DFT results

According to r²SCAN's bands fitted to HSE06's (with spin-orbit coupling), PtI2 in R-3, No. 148 (temperature: 600, bands: hse06, doping: 21) has an E_g used (HSE06+SOC, < 0 for band overlap) of 1.52 eV.
According to r²SCAN+rVV10, K5InSe4 in Pmn2_1, No. 31 has a lattice contribution to the thermal conductivity at 300 K, maximized over direction (Boltzmann equation, r2SCAN functional) of 0.90 W/mK.
At the r2SCAN meta-GGA level, RbAuSnTe3 in Ibam, No. 72 shows a mass per unit volume of 5.59 g cm⁻³, a formation energy with respect to competing phases of -4 meV/atom and a cohesive energy per atom of 2.87 eV/atom.
According to HSE06 hybrid DFT, BeTiGe3O9 in C2/m, No. 12 has a calculated lowest direct bandgap of 3.77 eV, a calculated E_gap with SO coupling of 3.76 eV, a mass per unit volume of 5.28 g cm⁻³ and a formation energy with respect to competing phases of 34 meV/atom.
According to r²SCAN+rVV10, (C2H6)(CH4)(HCl)2(PCl2F) in P1 has an E_f of -0.53 eV/atom.
According to r²SCAN+U, BaCo2Mn2O8 in C2/m has a calculated lowest direct bandgap of 2.33 eV.
At the r2SCAN meta-GGA level, Hf2TiIr3BiSb2 in I-4m2, No. 119 shows a shear modulus G of 67 GPa and a modulus of elasticity in tension of 178 GPa.
According to r²SCAN+rVV10, an YI2(107) slab in I4/mmm, No. 139 has a surface energy of 0.22 J/m^2.
At the PBEsol, quasi-harmonic to first order level, Eu2Cu3Ag6In8 in R-3m, No. 166 shows a direction-averaged linear CTE at 300 K from PBEsol of 19.7 10⁻⁶/K, a GGA-PBEsol mean Grüneisen coefficient at 300 K of 2.28 and a (∂P/∂T)_V at 300 K from PBEsol of 4.72 MPa/K.
At the HSE06 hybrid DFT level, BeSi2O5 in Ccc2, No. 37 shows a calculated lowest direct bandgap of 8.04 eV.
At the r²SCAN+rVV10 level, a SiSe2(0001) slab in P-3m1, No. 164 shows a surface energy of 0.15 J/m^2.
According to r2SCAN meta-GGA, Ag3Ge5As6 in I-43m, No. 217 has an E_f of -0.03 eV/atom.
At the r2SCAN meta-GGA level, Mg2AgIn in P4/mmm shows an E_f of -0.16 eV/atom.
At the r2SCAN meta-GGA level, Be2SiP2Se in I-4m2, No. 119 shows a shear modulus G of 69 GPa and a modulus of elasticity in tension of 167 GPa.
At the Boltzmann equation in r²SCAN+U level, Mg4VO5 in R-3m, No. 166 (temperature: 300) shows an average frequency-normalised phonon broadening at 300 K from r2SCAN+U Boltzmann transport calculations of 0.68 % and an off-diagonal share of the phonon thermal conductivity at 300 K in an r2SCAN+U BTE calculation of 1.93 %.
According to rev-vdW-DF2, CsSrLa3Te10 in I4mm (no spin) has a mean atomic volume of 34.1 Å3/atom.
According to r²SCAN+rVV10, SbAsS3 in Pnma, No. 62 has a mean atomic volume of 23.3 Å3/atom.
According to r²SCAN+D4, HgSb2S4 in C2/m has a magnetic moment of 0.00 μ_B/atom.
At the r2SCAN meta-GGA level, Nb4C3N in R-3m, No. 166 shows a calculated band-gap energy of 0.00 eV.
Experiment gives TeO2 (phase not stated) a refractive index of 2.35 (visible). Experiment gives TeO2 (tellurite, Pbca) a size of the birefringence of 0.35 (single crystal, at 671 nm). At the HSE06 with independent particles, at long wavelengths level, TeO2 in I4_1/amd, No. 141 (wavelength: 193) shows a static refractive index (HSE06, independent-particle approximation) of 3.08 and a long-wavelength birefringence in the independent-particle approximation with HSE06 bands of 0.920.
At the r2SCAN meta-GGA level, a Cs3GaS3(11-1) slab in C2/m, No. 12 shows an ionization potential (IP) of 3.53 eV.
At the DFT (PBEsol) level, Sc5Cu12Al12 in I-43m, No. 217 shows an incompressibility of 111 GPa.
At the r²SCAN+rVV10 level, KPt2S3 in R-3m, No. 166 shows a calculated band-gap energy of 1.35 eV.
At the r²SCAN+rVV10 level, CuPd3O4 in Cmmm, No. 65 shows a mean free path above which phonons carry half of the heat at 300 K (Boltzmann transport, r²SCAN) of 146.6 nm and a 4-phonon to total scattering rate ratio for heat-carrying modes (phonon BTE, r2SCAN, 300 K) of 9.8 %.
According to r2SCAN meta-GGA, MgCd2P2 in P-3m1, No. 164 has a magnetic moment of 0.00 μ_B/atom.
At the r2SCAN meta-GGA level, ZnAlAsS in R3m (temperature: 300) shows a lattice contribution to the thermal conductivity at 300 K, maximized over direction (Boltzmann equation, r2SCAN functional) of 17.24 W/mK, a direction-averaged phonon thermal conductivity of the isotopically pure crystal at 300 K from the Boltzmann transport equation with r2SCAN of 17.76 W/mK, a 4-phonon to total scattering rate ratio for heat-carrying modes (phonon BTE, r2SCAN, 300 K) of 11.8 %, a mean free path above which phonons carry half of the heat at 300 K (Boltzmann transport, r²SCAN) of 174.7 nm, a κ_L along a at 300 K (BTE, r2SCAN) of 17.24 W/mK and a lattice thermal cond. κ_latt ∥ b (T = 300 K, r2SCAN, Boltzmann eq.) of 17.24 W/mK.
According to r2SCAN meta-GGA, Hg2Hf7O16 in R-3, No. 148 has a mean atomic volume of 12.4 Å3/atom.
At the HSE06, on the structure from r²SCAN level, SrRu2O6 in P-31m shows a high-frequency dielectric constant ε_∞ of 6.36.
At the r2SCAN meta-GGA level, SrBiTi2O6 in Fm-3m shows an incompressibility of 189 GPa.
According to revTPSS, Ag2ZnSiTe4 in I-42m, No. 121 has a mean atomic volume of 29.6 Å3/atom.
According to DFT (PBEsol), Ti7Ge2N10 in P-3m1 (compare: mixture) has a V_0 (PBEsol) of 10.08 Å3/atom and an E_f (PBEsol) of -1.431 eV/atom.
At the r²SCAN, intrinsic part, bands filled at 300 K level, RhPt2 in P-3m1, No. 164 shows a r2SCAN spin Hall conductivity with spin polarization parallel to the spin current of 324 ħ/e S/cm and a r2SCAN SHC of 1942 ħ/e S/cm.